First-principles data

When the TiSi2-type TiGe2 (010) surface (4.3 Å slab) is calculated with r2SCAN+rVV10 (remark: doubtful: it includes the strain energy of another functional's geometry), the surface energy σ is 1.6 J m-2.
When CdMgGa2In2O8 (Cm) is calculated with MACE-MPA-0 (machine-learned potential), the formation enthalpy is -1.9 eV atom⁻¹.
We ran BLYP on a neutral C vacancy defect (VC) (next to 4 Si) in PbSi2C3 (P6_3mc) (36-atom supercell, referenced to the pure elements) (remark: doubtful: it includes the strain energy of another functional's geometry) and found that its formation enthalpy is 3.6 eV.
We ran DFT-HSE06 on the ordered AlP0.5As0.5 (11-20) surface (R3m) (5.9 Å slab) and found that its EA is 5.0 eV.
We ran BLYP on the (100) surface of BaMgGe (P4/nmm) (11.6 Å film) (remark: doubtful) and found that its DOS near E_F (about ±0.2 eV) is 0.279 states/eV per atom.
We ran DFT-PBEsol on ZrSnSi2O8 (Pmmm) and found that its V/N is 10 Å^3/atom.
When a P-on-S substitution (P_S) (next to 3 V) in VWS4 (P-6m2) (25% P doping) is calculated with DFT-PBE, the DOS near E_F (about ±0.4 eV) is 0.560 states/eV per atom, the net spin magnetization integrated over the cell is 0.000 μ_B and the maximum local spin moment is 0.000 μ_B.
When the cubic K3Sb (110) surface (Fm-3m) (17.4 Å slab) is calculated with MACE-MPA-0 (machine-learned potential), the surface energy σ is 0.2 J m-2.